Simulation summary

- amorphous 2:3:1 indium-gallium-zinc oxide, Zn atom (bonded to 4 O at 1.85 to 2.02 Å), quenched sample no. 7, free of defects: HSE06 on r2SCAN geometries (remark: such values missed their lab check; a learned potential made the glass) C_Q (e²qQ/h) of ⁶⁷Zn -19.2 MHz
- amorphous 2:1:3 indium-gallium-zinc oxide, Zn atom (bonded to 4 O; 3.89 Å from the defect) at an O vacancy (charge 0; the missing O was bonded to 1 In, 1 Ga and 2 Zn; nearest metals Zn at 1.6 Å, Zn at 1.6 Å, In at 2.0 Å, Ga at 2.3 Å and Zn at 3.3 Å): HSE06 on r2SCAN geometries (remark: such values missed their lab check; a learned potential made the glass) C_Q (e²qQ/h) of ⁶⁷Zn 16.3 MHz
- a-GaZnO (Ga:Zn = 1:2), Zn atom (bonded to 4 O at 1.97 to 2.06 Å), quenched sample no. 3, free of defects: HSE06 on r2SCAN geometries (remark: such values missed their lab check; a learned potential made the glass) C_Q (e²qQ/h) of ⁶⁷Zn 17.3 MHz
- a-GaZnO (Ga:Zn = 1:1), Zn atom (bonded to 4 O and 1 H; to 4 O without the defect; 1.79 Å from the defect) at interstitial H (charge -1; as H on metal; nearest metals Zn at 1.7 Å, Zn at 1.8 Å, Zn at 2.3 Å, Zn at 2.4 Å and Zn at 2.7 Å): LAK on r2SCAN geometries (remark: such values missed their lab check; a learned potential made the glass; usually not the lowest form at this charge; includes a lasting rearrangement of the glass) C_Q (e²qQ/h) of ⁶⁷Zn 15.7 MHz
- a-InZnO (In:Zn = 2:1), Zn atom (bonded to 4 O; 3.66 Å from the defect) at an O vacancy holding two H (charge +2; as one H on metal and a hydroxyl; the missing O was bonded to 1 In and 2 Zn; nearest metals Zn at 1.7 Å, In at 2.1 Å, Zn at 2.5 Å, In at 3.4 Å and In at 3.5 Å): LAK on r2SCAN geometries (remark: such values missed their lab check; a learned potential made the glass) C_Q (e²qQ/h) of ⁶⁷Zn -13.8 MHz
- a-InZnO (In:Zn = 1:3), Zn atom (neighbours O at 1.97, 1.99 and 2.03 Å; H at 1.59 Å; nearest metal Zn at 2.75 Å; 1.59 Å from the defect) at an O vacancy with one H 3.9 Å away (charge -1; as H on metal; the missing O was bonded to 1 In and 3 Zn; the metals nearest to the vacant site are Zn at 1.5 Å, Zn at 1.7 Å, Zn at 1.8 Å, Zn at 2.6 Å and Zn at 2.9 Å): LAK on r2SCAN geometries (remark: such values missed their lab check; a learned potential made the glass; metals trap two of the electrons, and in HSE06 such forms are almost never as stable as charge +1) C_Q (e²qQ/h) of ⁶⁷Zn -23.4 MHz, quadrupolar asymmetry 0.17
- amorphous In-Ga-Zn oxide (In:Ga:Zn = 3:1:1), Zn atom (bonded to 5 O; to 4 O without the defect; 3.97 Å from the defect) at interstitial H (charge -1; as H on metal; nearest metals Zn at 1.6 Å, Ga at 1.8 Å, In at 3.1 Å, In at 3.3 Å and In at 3.3 Å): r2SCAN (remark: such values missed their lab check; a learned potential made the glass; usually not the lowest form at this charge) C_Q (e²qQ/h) of ⁶⁷Zn 18.0 MHz, quadrupolar asymmetry 0.19
- amorphous In-Zn oxide (In:Zn = 1:2), Zn atom (bonded to 5 O; 3.49 Å from the defect) at interstitial H (charge -1; as H on metal; nearest metals Zn at 1.9 Å, In at 1.9 Å, Zn at 1.9 Å, Zn at 3.2 Å and Zn at 3.2 Å): HSE06 on r2SCAN geometries (remark: such values missed their lab check; a learned potential made the glass; usually not the lowest form at this charge; includes a lasting rearrangement of the glass) C_Q (e²qQ/h) of ⁶⁷Zn 24.4 MHz